Computed values

Task: estimate the HSE06 on r2SCAN geometries result for a Ga atom (bonded to 4 O; 3.08 Å from the defect) at interstitial H (charge -1; as H on metal; nearest metals Zn at 1.6 Å, Zn at 2.0 Å, Zn at 2.6 Å, Ga at 3.1 Å and Ga at 3.2 Å) in low-density amorphous InGaZnO₄ (5.53 g/cm³) (remark: such values missed their lab check; a learned potential made the glass; usually not the lowest form at this charge).
Answer: quadrupole coupling C_Q of ⁷¹Ga -19.7 MHz